DFT-r2SCAN predicts that the (1 0 0) face of cubic zinc telluride (space group F-43m) (18.3 Å slab cleaved between layers 1.53 Å apart to expose Zn and Te on opposite faces, positions optimized in the 1×1 cell, zinc lying 1.76 Å below the highest atom of the zinc face) (remark: the clean faces are a reconstruction, which may need heat to form; may depend on the slab's thickness) has a z − z_bulk (z along the outward surface normal) of 0.09 angstrom, a displacement parallel to the surface from the ideal bulk site of 0.05 angstrom, a Bader charge of 0.53 e and a minimum Zn-Te distance of 2.674 angstrom.
DFT-PBEsol gives the [010]-oriented step edge on the (100) face of cubic cobalt (space group Fm-3m) (stepped (401) face without reconstruction, monolayer steps, 6.9 Å terrace width, mean of the 8-coordinate Co atoms counting bonds up to 2.94 Å) an atomic shift from the bulk-truncated position perpendicular to the vicinal plane (positive toward the vacuum) of -0.06 angstrom, an average relative bond-length change Δd/d_bulk of -1.1 %, a centre of the occupied d band (εd − EF) of -2.05 eV and an atomic magnetic moment of 1.79 Bohr magnetons.
DFT-PBEsol gives a kink in the step along [1-11] on the (110) surface of Ta (space group Im-3m) (unreconstructed, from the vicinal (15 10 -3) surface with kinks 10.4 Å apart and terraces 9.1 Å wide, mean over the Ta atoms with 8 neighbours within 3.41 Å) an atomic shift from the bulk-truncated position perpendicular to the vicinal plane (positive toward the vacuum) of -0.21 angstrom, an average relative bond-length change Δd/d_bulk of -3.1 % and a centre of the occupied d band (εd − EF) of -1.56 eV.
DFT-r2SCAN gives the (1 1 1) face of cubic strontium fluoride (space group Fm-3m) (fluorite-type structure, 16.7 Å slab relaxed in a 1×1 cell, cut between atomic planes 1.67 Å apart, F-terminated on both sides, Sr atom 0.80 Å below the outermost atom) a z − z_bulk (z along the outward surface normal) of -0.01 angstrom, a displacement parallel to the surface from the ideal bulk site of 0.00 angstrom, a Bader charge of 1.72 e and a minimum Sr-F distance of 2.479 angstrom.